1. zinc- and hafnium-codoped wurtzite Al0.67Sc0.33N, with 8.33% and 8.33% of cation sites occupied, respectively, fully relaxed, single Al24Sc16Hf4Zn4N48 SQS, single domain: GGA-PBEsol (remark: the same calculation in r2SCAN+rVV10 missed its lab check; functionals disagree widely) effective d33,f of a film clamped by its substrate, along c 27.89 pm/V
2. the gas-phase reaction [AlMe2(OH)]2 → 2 AlMe2(OH): a collision-limit estimate on ωB97M(2)//PBE0-D3(BJ) (remark: not checked against measurements) upper limit of log10 k∞ (k∞ in s⁻¹) at 200 °C -4.4, upper limit of log10 k∞ (k∞ in s⁻¹) at 300 °C -0.1, upper limit of log10 k∞ (k∞ in s⁻¹) at 400 °C 2.9
3. amorphous InGaZnO4, Zn atom (bonded to 5 O; to 6 O without the defect; 2.43 Å from the defect) at an O vacancy (charge +2; the missing O was bonded to 2 In, 1 Ga and 1 Zn; nearest metals In at 2.3 Å, Zn at 2.4 Å, In at 2.5 Å, Ga at 2.8 Å and Zn at 3.3 Å): r²SCAN (remark: such values missed their lab check; a learned potential made the glass) electric quadrupole interaction constant C_Q(⁶⁷Zn) 16.5 MHz, EFG tensor asymmetry 0.30
4. mono-H-terminated Si(100)-(2×1) (one H bonded to each dimer atom), etch step H2O2(g) → H2O (near the surface, with no covalent bond to it) + O (on a further Si and a further Si), with the surface's Si-Si parted (the first reaction of H2O2 near the Si-Ge back bond of (*Ge)2(*SiH)SiH; Ge in place of two of the site's Si neighbours), 1.18 nm² supercell: transition-state theory on HSE06-D3(BJ)//r2SCAN+rVV10 (remark: r2SCAN+rVV10 missed its lab check on barriers; another bond may react more easily) lg(r/s⁻¹) per free surface site at 25 °C, starting from the gas at a pressure of 1 Torr -13.3, lg(r/s⁻¹) per free surface site at 250 °C, starting from the gas at a pressure of 1 Torr -6.7, lg(r/s⁻¹) per free surface site at 600 °C, starting from the gas at a pressure of 1 Torr -3.0, log10 k_ads→TS (s⁻¹) at 25 °C, adsorbed state as reactant -7.0, log10 k_ads→TS (s⁻¹) at 250 °C, adsorbed state as reactant 1.0, log10 k_ads→TS (s⁻¹) at 600 °C, adsorbed state as reactant 5.3
5. BaMg2Pb2 (P4/nmm, #129), r2SCAN lattice parameters and atomic positions: LAK product of bulk resistivity and electron mean free path for current along a, with constant mean free path 20.8 ×10⁻¹⁶ Ω m², resistivity–mean free path product for transport along c, constant-λ approximation 314 ×10⁻¹⁶ Ω m², ρλ product (constant mean free path, from the direction-averaged conductivity) 30.2 ×10⁻¹⁶ Ω m²
6. amorphous In-Ga-Zn oxide (In:Ga:Zn = 5:1:6), O atom (neighbours Zn at 1.98 Å (which has 4 O), Zn at 1.98 Å (4 O), Zn at 2.04 Å (4 O), In at 2.09 Å (5 O); 3.14 Å from the defect) at an O vacancy holding one H (charge +1; as H on metal; the missing O was bonded to 1 In, 1 Ga and 1 Zn; nearest metals Zn at 1.8 Å, Ga at 2.0 Å, In at 2.7 Å, Zn at 3.3 Å and Zn at 3.4 Å): HSE06 on r2SCAN geometries (remark: such values missed their lab check; a learned potential made the glass) C_Q (e²qQ/h) of ¹⁷O 2.34 MHz, EFG tensor asymmetry 0.70
7. amorphous SiCN:H with a hydrogen content of 39 at.% (simulation cell Si36N22C28H54), one H2O molecule, in the limiting constriction of one cell, whose centre lies 2.03 Å from the nearest atom of the undistorted network, shortest contact 1.46 Å for H···H: r2SCAN on r2SCAN+rVV10 geometries (remark: not checked against measurements; the glass is a bond-switching model; for the intact gas, which may also react with the glass) gas permeation barrier, taken as the maximum insertion energy along the easiest path through the glass with respect to the free gas -0.02 eV, activation energy for diffusion, from the most stable site to the top of the easiest path through the glass 0.39 eV
8. AlH3(N(CH3)3) adsorbed on Al/Sc-terminated Al3Sc(111) precovered with 6.9 Cl per nm², supercell area of 1.16 nm²: rev-vdW-DF2 (remark: an adsorbed state may be short-lived; it may split as it lands) net Bader charge of the adsorbate -0.17 e, adsorption-induced work function change -1.28 eV, highest harmonic vibrational frequency of the adsorbate 3066 1/cm
9. zinc monoxide (ZnO), Si–vacancy complex (SiZn–VZn), global-minimum configuration found for each charge state: DD-r2SCAN (remark: its two charges lie on unlike sites or axes; not checked against measurements) (2+/+) level relative to the valence band maximum 0.53 eV, linear pressure coefficient of ε(+2/+1) − E_VBM -25 meV/GPa, pressure derivative of the (+2/+1) level depth below the conduction-band minimum 40 meV/GPa
10. thermal ALD cycle IrF6 → purge → AlCl3 → purge → H2 → purge for IrAl on the Al/Ir-terminated (110) surface of IrAl, doses: 10 Pa for 2 s then 100 Pa for 10 s then 100 Pa for 10 s, with 5 s purges: a mean-field microkinetic model on optB88-vdW//rev-vdW-DF2 (worse than guessing on published processes) (remark: this model missed its lab check; saturation is unsure, as dense layers rebuild the surface; no growth of IrAl, with solid AlF3 favoured; that may be false, as this functional puts deposition too far uphill; not yet steady; a gap in growth may be false, as a full layer can jam in the model) net Al deposition per ALD cycle at 100 °C -0.016 atoms/nm², net Ir deposition per ALD cycle at 100 °C 0.00 atoms/nm², net Al deposition per ALD cycle at 200 °C -0.053 atoms/nm², net Ir deposition per ALD cycle at 200 °C 0.011 atoms/nm²
11. one Mo atom on free-standing pristine monolayer 1H-TaS2: RPBE on rev-vdW-DF2 geometries (remark: the same calculation in r2SCAN+rVV10 missed its lab check) E_bind at the most favourable binding site, free-atom reference, positive when bound 4.01 eV, energy at the penetration transition state, referenced to the free atom -1.71 eV
12. amorphous Ga-Zn mixed oxide with a molar Ga-to-Zn ratio of 1:5, Ga atom (bonded to 4 O at 1.81 to 1.91 Å), quenched, defect-free, sample ID 1: LAK on r2SCAN geometries (remark: such values missed their lab check; a learned potential made the glass) NQCC C_Q for Ga-71 14.4 MHz
13. gaseous MoOCl⁻, triplet, anion of: chlorooxomolybdenum: B2GP-PLYP-D3(BJ)//ωB97X-D3(BJ) (remark: the singlet is spin-contaminated, so the true gap is probably about twice this; a ground state's spin is unsure) Eel(S = 0) − Eel(S = 1) 0.30 eV
14. Mo(PhEt)2 adsorbed on Mo(111), PhEt: ethylbenzene: r2SCAN+rVV10//rev-vdW-DF2 (remark: the same calculation in rev-vdW-DF2 missed its lab check on binding energies; some starts fell apart, so it may be short-lived) ΔG_ads (harmonic approximation, 200 °C, 10 Pa) -1.13 eV, ΔG_ads (harmonic approximation, 300 °C, 10 Pa) -0.85 eV, ΔG_ads (harmonic approximation, 400 °C, 10 Pa) -0.57 eV
15. Ru(dmbd)(CO) adsorbed on Ru(10-15), dmbd: 2,3-dimethylbutadiene: RPBE//rev-vdW-DF2 (remark: the same calculation in rev-vdW-DF2 missed its lab check) ΔE_form (ref. Ru(s), CH4(g), H2O(g), H2(g)) 6.74 eV
16. amorphous In-Ga mixed oxide with a molar In-to-Ga ratio of 2:1, 108 O atoms, quenched, defect-free, sample ID 2: r²SCAN (remark: not checked against measurements; a learned potential made the glass) initial-state O 1s XPS shift (std. dev. over atoms) 0.34 eV, lowest initial-state O 1s BE shift relative to the site average -0.81 eV, maximum initial-state O 1s binding-energy shift relative to the mean over these atoms 0.73 eV
17. single Ag atom on free-standing ML 1T-PtS2 with a top-bottom S vacancy pair at the shortest possible separation: RPBE on r2SCAN+rVV10 geometries (remark: not checked against measurements; the empty opening is metastable) penetration barrier through the sheet from the landing site 1.77 eV
18. MgNi2P (Pnma, #62), r2SCAN-optimized geometry, lattice parameters a > b > c: HSE ballistic conductance per unit area across the (111) plane 0.303 ×10¹⁵ S/m²
19. AlCl2 adsorbed on the Al/Rh-terminated RhAl(110) surface: r2SCAN+rVV10//rev-vdW-DF2 (remark: the same calculation in rev-vdW-DF2 missed its lab check) formation energy E_f with respect to solid aluminum and gaseous HCl and H2 -4.02 eV
20. palladium monosilicide (PdSi) (Pnma, #62), Pd excess of 0.2 at.%: PBEsol + dilute-defect thermodynamics (remark: the same calculation in r2SCAN missed its lab check on diffusion in compounds; a lower path may exist) Q_eff (Pd vacancy, ∥ c, 300 °C), formation plus migration 4.14 eV, apparent c-axis diffusion activation energy at 300 °C, Pd antisite–vacancy complex mechanism, formation plus migration 1.50 eV, apparent c-axis diffusion activation energy at 300 °C, Si antisite–vacancy complex mechanism, formation plus migration 7.09 eV, Q_eff for c-axis diffusion via divacancies at 300 °C, E_f + Em 2.62 eV
21. monolayer Ga2S3 in the α-In2Se3 structure, εxx = εyy = +4%, uniform P → −P switching in a fixed cell: r²SCAN (remark: not checked against measurements; rough) barrier out of a deeper well on the path 29 meV per 5-atom cell
22. elementary step *NH → *H + *N on the Si-terminated (110) surface of Mo3Si: harmonic transition-state theory on rev-vdW-DF2 (remark: this method missed its lab check on barriers) log10 of the forward rate constant in s⁻¹ at 200 °C -0.4, log10 of the forward rate constant in s⁻¹ at 300 °C 2.0, log10 of the forward rate constant in s⁻¹ at 400 °C 3.7, common logarithm of the rate constant of the back reaction in s⁻¹ per site, at 300 °C and unit coverages 7.9
23. BI⁺ + O + 2e⁻ channel in electron ionization of gaseous BOI: PBE0-D3(BJ)//ωB97X-D3(BJ) (remark: not checked against measurements) minimum energy thermochemically required for the reaction at 0 K 17.55 eV
24. electron-impact ion-pair formation from gas-phase BeI2 giving BeI⁺ and I⁻: CCSD(T)//ωB97X-D3(BJ) (remark: not checked against measurements) minimum energy thermochemically required for the reaction at 0 K 9.28 eV